{"formula": "defect chalcopyrite HgAl2Te4", "xc": "HSE06 with spin-orbit coupling", "fraction of the CBM spin texture along a single axis (HSE06) [%]": 50, "overall proportion of CBM spin polarization along one axis from HSE06 [%]": 50, "valley splitting at the valence band maximum (HSE06) [meV]": 0.000, "offset of the smallest direct gap above the band gap from the HSE06 hybrid functional with spin-orbit interaction [eV]": 0.05}